Calculated properties

Compound & Functional & Result \\
\hline
Cr(111) (Im-3m)/Mg2Sn(111) (Fm-3m) junction & r2SCAN+rVV10 & shortest distance across 2.63 Å; interface dipole 0.54 eV \\
P63/mmc Pr(0001) on I41/amd BaCu2O2(100) & r2SCAN+rVV10 & shortest distance across 2.35 Å; interface dipole 1.36 eV \\
TaRu(101) (P4/mmm)/BaCO3(100) (Pnma) junction & r2SCAN+rVV10 & shortest distance across 2.00 Å; interface dipole 1.30 eV \\
Im-3m Li(100) on R-3m BaTiF6(11-20) & r2SCAN+rVV10 & shortest distance across 1.84 Å; interface dipole -1.43 eV \\
Zn(0001) (P63/mmc)/V2O5(001) (P21/m) junction & r2SCAN+rVV10 & shortest distance across 1.95 Å; interface dipole -2.80 eV \\
ScSi(010) (Cmcm)/Cu3NbS4(110) (P-43m) junction & r2SCAN+rVV10 & shortest distance across 2.32 Å; interface dipole -3.28 eV \\
V6Si5(010) (Ibam)/CdSe(11-20) (P63mc) junction & r2SCAN+rVV10 & shortest distance across 2.39 Å; interface dipole -0.64 eV \\
TiSi(110) (Pnma)/YCrO3(100) (Pnma) junction & r2SCAN+rVV10 & shortest distance across 1.70 Å; interface dipole 0.42 eV \\
Cu3Al(001) (Pmmn)/NaMgF3(010) (Pnma) junction & r2SCAN+rVV10 & shortest distance across 1.92 Å; interface dipole 1.32 eV \\
SnO(001) (P4/nmm)/SiC(100) (F-43m) junction & r2SCAN+rVV10 & shortest distance across 2.01 Å \\
TiSi(110) (Pnma)/GeO2(10-11) (P3121) junction & r2SCAN+rVV10 & shortest distance across 1.78 Å; interface dipole -0.38 eV \\
ErMg(110) (Pm-3m)/AlSb(110) (F-43m) junction & r2SCAN+rVV10 & shortest distance across 2.79 Å; interface dipole -0.51 eV \\